[GGA-PBEsol] Zn2SbBr (P3m1): volume per atom = 28.0 Å3/atom